First-principles data

tetragonal ScGeGaTe4 [I-4m2, #119]; PET-MAD-S 1.6 (machine-learned potential); wavenumber of the lowest-lying optical phonon at the Brillouin zone centre (negative if imaginary): -99.59 cm⁻¹
Ga4P2AsSb [Cm]; GFN1-xTB (tight binding); wavenumber of the lowest-lying optical phonon at the Brillouin zone centre (negative if imaginary): 35.88 cm⁻¹
rhombohedral SnZn4S5 [R3m, #160]; PET-OMat-S (machine-learned potential); wavenumber of the lowest-lying optical phonon at the Brillouin zone centre (negative if imaginary): 37.13 cm⁻¹
La2ScAlO6 [C2/m]; SevenNet-0 (machine-learned potential); wavenumber of the lowest-lying optical phonon at the Brillouin zone centre (negative if imaginary): 62.98 cm⁻¹
tetragonal Pb2TiSnO6 [P4/mmm, #123]; SevenNet-l3i5 (machine-learned potential); wavenumber of the lowest-lying optical phonon at the Brillouin zone centre (negative if imaginary): -230.4 cm⁻¹
Ga2Al2NP3 [Pm]; PBE; wavenumber of the lowest-lying optical phonon at the Brillouin zone centre (negative if imaginary): 81.89 cm⁻¹
trigonal ordered Cd0.5Zn0.5S [P3m1, #156]; revPBE; wavenumber of the lowest-lying optical phonon at the Brillouin zone centre (negative if imaginary): 52.95 cm⁻¹
orthorhombic MnPtPd2Fe4 [Pmmm, #47]; MACE-MPA-0 (machine-learned potential); wavenumber of the lowest-lying optical phonon at the Brillouin zone centre (negative if imaginary): 91.94 cm⁻¹